r2SCAN+rVV10 gives CaYBiS4 [P2/m] an energy of formation of -1.69 eV per atom. r2SCAN predicts that Na2CuTaSe4 [P-42m] has an energy of formation of -0.96 eV per atom. r2SCAN predicts that K3Au5In [Imma] has an energy of formation of -0.38 eV per atom. revTPSS predicts that Ni4GeSi3 [P21/m] has an energy of formation of -0.52 eV per atom. r2SCAN gives Ba3GaN3 [P63/m] an energy of formation of -0.70 eV per atom. r2SCAN predicts that MgPd2Sn2 [Pmmn] has an energy of formation of -0.55 eV per atom. r2SCAN+rVV10 gives FeB-type EuCu an energy of formation of -0.11 eV per atom. r2SCAN predicts that Ca3MgPt8 [R3m] has an energy of formation of -0.91 eV per atom.